B diffusion along the coherent interface of Rh(111) with Ru(0001), domain matching at 1:1 surface unit cells, 0° twist, Ru carrying strains of -0.6% and -0.6% / r²SCAN (remark: this method missed its lab check; an idealized interface) / energy difference between substitutional B and the most stable state of B there 1.28 eV / interstitial B energy relative to the most stable B site there 0.00 eV
B transport along the Σ9 (114)[1-10] symmetric tilt GB in bcc W / r²SCAN (remark: this method missed its lab check) / energy difference between substitutional B and the most stable state of B there 2.17 eV / interstitial B energy relative to the most stable B site there 0.00 eV